Calculated properties

α-Al2O3 (R-3c), interstitial Ti | DFT (r2SCAN) | distance between Ti and its nearest neighbor O in the 0 charge state 2.15 Å
Pb2Pd3Te2 (Pmmn, #59), r2SCAN structure, axes a < c < b | HSE06 + Boltzmann transport with a constant mean free path (remark: not checked against measurements) | orbital magnetoresistance with the field perpendicular to the current (three-axis average, field × mean free path = 100 T nm) 2.1 % | orbital magnetoresistance with the field perpendicular to the current (three-axis average, field × mean free path = 1000 T nm) 61 % | longitudinal orbital magnetoresistance Δρ/ρ at Bℓ = 100 T nm, averaged over three axes 1.1 % | longitudinal orbital magnetoresistance Δρ/ρ at Bℓ = 1000 T nm, averaged over three axes 16 %
Rh adatom on bare AlN(10-10) | r2SCAN+rVV10 (remark: this method missed its lab check on barriers) | adatom migration barrier for hopping in the most favorable direction 0.403 eV | hopping barrier in the direction with the second-lowest diffusion barrier 1.128 eV
a-HfO2 slab with 6.7 surface OH per nm², reaction O-H* + Ru(EtCp)2 → O-Ru(EtCp)* + EtCpH (Ru(EtCp)2 = bis(ethylcyclopentadienyl)ruthenium) at a full inhibitor layer of aniline (bound by aniline + OH* → C6H6N* + H2O; 4.2 per nm²), less one molecule per cell,, 1.19 nm² cell, gas at 10 Pa | transition-state theory on r2SCAN+rVV10 (remark: not checked against measurements; one patch of a glass that a learned potential made; with estimated vibrations) | EA (Arrhenius) for volatile product desorption at 250 °C 0.75 eV | log10 of the frequency factor for desorption of the gaseous product in s⁻¹ at 250 °C 18.7 | lg(k_des/s⁻¹) for gaseous product desorption, T = 250 °C 11.5
one added water molecule (whole or as two hydroxyls) in amorphous In-Zn oxide (In:Zn = 1:2), at a site beside a void where it rests at charge 0 as two hydroxyls, with O bonded to Zn at 2.02 Å, In at 2.15 Å, In at 2.26 Å, and O bonded to Zn at 2.01 Å, Zn at 2.04 Å, In at 2.16 Å | HISS (remark: a learned potential made the glass; not checked against measurements, and a related check on crystals missed; one site in one model) | E_2OH − E_molecule -0.79 eV
bare Ru(0001) slab, bis(cyclopentadienyl)ruthenium adsorbed on a full inhibitor layer of butanethiol (bound by BuSH → C4H9S* + ½ H2; 5.7 per nm²), 1.57 nm² cell | optB88-vdW//r2SCAN+rVV10 (remark: not checked against measurements) | molecular adsorption energy (negative if bound) -0.76 eV
carbon-bridged OSG (SiCOH) with bridging CH2:O = 1:3 (model Si32C16O48H32), reaction Si-O + H2 → Si-H + H-O of one molecule with one Si-O bond, at one 1.63 Å bond picked for a low transition state, with the attacked Si bonded to 3 O and 1 C, and the leaving O to 2 Si at an angle of 127° to the bond | transition-state theory on r2SCAN+rVV10 (remark: not checked against measurements; the glass is a bond-switching model; may be several orders of magnitude too high; the highest of 2 saddles; no tunnelling or back reaction) | decadic logarithm of the rate coefficient in s⁻¹ for a molecule in the site neighbouring the bond at 25 °C -29.9 | log10(r/s⁻¹) for the per-bond rate r at 25 °C and an equilibrium gas pressure of 1 bar -34.2
diamond cubic elemental silicon, Os_{i}, charge -1, spin 1/2, about D2d symmetry, nucleus: Si with 4 Si at 2.30 to 2.39 Å and 1 Os at 2.46 Å, 2.46 Å from the atom with the most spin, mean of 4 alike | r2SCAN on HSE06 geometries | spin-up minus spin-down electron count in the atom's Voronoi cell 0.082 electrons
wurtzite GaN co-doped with Ca (33.3% of cation sites) and Nb (16.7% of cation sites), stress-free, one quasi-random Ga24Ca16Nb8N48 cell, single domain | DFT (r2SCAN) (remark: the same calculation in r2SCAN+rVV10 missed its lab check; uncertain, as one strain is very soft; functionals disagree widely) | d33 12.4 pm/V
NH3 adsorbed on a diamond (111) slab with each outermost C capped by one H, coverage 1.14 per nm², intact | rev-vdW-DF2//r2SCAN+rVV10 (remark: not checked against measurements) | binding energy to the surface (negative if bound) -0.12 eV
amorphous indium gallium zinc oxide with an atomic ratio of In:Ga:Zn = 2:1:2, Ga atom (with a share of the trapped electrons; neighbours O at 1.85, 1.90 and 1.94 Å; nearest metal Ga at 2.54 Å; 1.61 Å from the defect) at an O vacancy (charge 0; the missing O was bonded to 1 In and 2 Ga; nearest metals Ga at 1.6 Å, Ga at 1.6 Å, In at 2.7 Å, Ga at 3.2 Å and Zn at 3.3 Å) | r2SCAN ΔSCF (remark: not checked against measurements; a learned potential made the glass) | ΔBE(Ga 2p) relative to the Ga mean in the defect-free film -0.27 eV
TaCl5 on clean β-Ga2O3(010), coverage 0.73 per nm², intact | RPBE-D3//r2SCAN+rVV10 (remark: not checked against measurements; partly dissociated, with a bond stretched by over 18%; the surface is metastable, as it has a lower form; at best metastable, as a reacted form is lower in r2SCAN+rVV10) | binding energy to the surface (negative if bound) -2.82 eV
atomic bromine overlayer on the molybdenum/nitrogen-terminated (001) facet of beta-phase Mo2N, 1.08 nm² cell | rev-vdW-DF2 (remark: not checked against measurements; lies above a mixture of thinner and denser layers in rev-vdW-DF2) | average formation energy per adsorbate with respect to Br2 gas, 10.2 adsorbates/nm² -1.74 eV
amorphous SiO2 with 4.1 OH per nm², reaction O-H* + Ru(EtCp)(dmpd) → O-Ru(EtCp)* + Hdmpd (Ru(EtCp)(dmpd) = (2,4-dimethylpentadienyl)(ethylcyclopentadienyl)ruthenium) at a full inhibitor layer of bis(dimethylamino)dimethylsilane (bound by SiMe2(NMe2)2 + H* → SiC4H12N* + C2H7N; 2.1 per nm²), less one molecule per cell,, 1.45 nm² cell, gas at 10 Pa | transition-state theory on r2SCAN+rVV10 (remark: not checked against measurements; one patch of a glass that a learned potential made; the reference layer relaxed to a lower form; the slab has a lower form; with estimated vibrations) | EA (Arrhenius) for volatile product desorption at 250 °C 0.94 eV | log10 of the frequency factor for desorption of the gaseous product in s⁻¹ at 250 °C 19.6 | lg(k_des/s⁻¹) for gaseous product desorption, T = 250 °C 10.5
SiH3CH3 adsorbed on Si-terminated C49-TiSi2(021) (axes a < c < b) | detailed balance with unit sticking on rev-vdW-DF2 (remark: this method missed its lab check on binding energies) | log10(k_des/s⁻¹) at 200 °C 12.5 | log10(k_des/s⁻¹) at 300 °C 12.9 | log10(k_des/s⁻¹) at 400 °C 13.2
amorphous indium gallium zinc oxide with an atomic ratio of In:Ga:Zn = 1:1:2, Ga atom (bonded to 4 O at 1.81 to 1.89 Å) (the lower in coupling of 2 such), defect-free, quenched sample 2 | LAK on r2SCAN geometries (remark: such values missed their lab check; a learned potential made the glass) | ⁷¹Ga QCC (C_Q) -12.6 MHz
an extra Al atom in amorphous SiO2 of low density, charge 0, mean over cells | r2SCAN+rVV10 on r2SCAN geometries (remark: not checked against measurements; the glass is a bond-switching model) | effective migration barrier over 10 Å, measured from the lowest site 2.29 eV
alpha-Ti (P63/mmc), Ag migration by the vacancy mechanism, path: the lowest for long-range travel within one plane, on Ti's site, paired with a vacancy of Ti | DFT-PBEsol (remark: a rival form or path lies close; this method missed its lab check) | lowest eigenvalue of the saddle-point elastic dipole tensor relative to the orientation-averaged ground state (positive for lattice expansion) -4.5 eV | intermediate principal value of the saddle-point elastic dipole tensor relative to the orientation-averaged ground state (positive = expansive) -1.0 eV | largest principal value of the saddle-point elastic dipole tensor relative to the orientationally averaged ground-state dipole tensor (positive for lattice expansion) 7.1 eV
Ir(111)-(2×2) with 0.25 ML of O in fcc sites, surface Ir atom (bonded to 9 Ir, and to Cl of the adsorbate; 1.2 Å below the adsorbate-free surface's top heavy atom) beside intact adsorbed Cl2, coverage 0.98 per nm² | RPBE ΔSCF on r2SCAN+rVV10 geometries (remark: at best metastable, as a reacted form is lower) | Ir 4f7/2 XPS peak position on a Fermi-referenced binding-energy scale calibrated with one measured line 60.55 eV | Ir 4f7/2 relative binding energy (substrate line set to zero) -0.26 eV
Cu2ScSi2 (I4/mmm, #139), (110) top surface, current along [1-10], single crystal with fully diffuse surfaces | r2SCAN + a Boltzmann size-effect model (remark: not checked against measurements; its bulk resistivity comes from a calculation that missed its lab check) | thin-film resistivity at 295 K and 5 nm thickness 23.0 uOhm cm | thin-film resistivity at 295 K and 10 nm thickness 16.4 uOhm cm | thin-film resistivity at 295 K and 20 nm thickness 12.8 uOhm cm
AlPtZr (P-62c, #190) | DFT (r2SCAN) | lattice constant a 7.094 Å | unit-cell parameter c 7.324 Å
amorphous indium gallium zinc oxide with an atomic ratio of In:Ga:Zn = 10:1:1, H atom (neighbours In at 1.92 Å (which has 5 O), In at 2.15 Å (4 O); nearest O at 2.70 and 2.76 Å) at an O vacancy holding one H (charge +1; as H on metal; the missing O was bonded to 2 In, 1 Ga and 1 Zn; nearest metals In at 2.1 Å, Zn at 2.2 Å, In at 2.2 Å, Ga at 2.4 Å and In at 3.6 Å) | HSE06 on r2SCAN geometries (remark: such values missed their lab check, which had only other elements; a learned potential made the glass) | ²H NMR quadrupolar coupling parameter C_Q 0.030 MHz | electric field gradient asymmetry parameter 0.69
an O vacancy in a stack of monoclinic HfO2(010) between TiN(001) electrodes, 6.9 Å from the electrode's outer plane at interface 1, in the monoclinic HfO2, at a site bonded to 4 Hf, 9.4×10¹³ per cm² | DFT (r2SCAN) (remark: one site in one model) | charge state at the electrode Fermi level 0.00 e | number of electrons donated to the metal gate by the defect, Bader partitioning -0.01 | minimum Hf–Hf separation across the vacancy 3.29 Å
β-Si3N4(0001) slab with 6.0 NH2 and 6.0 NH surface sites per nm², reaction N-H* + SiHCl3 → N-SiCl3* + H2 (first ligand exchange), 1.50 nm² cell | transition-state theory on HSE06-D3(BJ)//r2SCAN+rVV10 with a CCSD(T) cluster correction (remark: r2SCAN+rVV10 missed its lab check on barriers) | decadic logarithm of the unimolecular rate constant (s⁻¹) for reaction of the adsorbed complex at 300 °C -0.3 | decadic logarithm of the unimolecular rate constant (s⁻¹) for reaction of the adsorbed complex at 400 °C 1.5